{"formula": "AlNSmTi2", "sg": "No. 123", "case": "3 GPa", "xc": "DFT (PBEsol)", "net moment [μB/atom]": 1.19}
{"formula": "Ac2FeNaSe6", "sg": "No. 225", "xc": "r2SCAN meta-GGA", "net moment [μB/atom]": 0.32}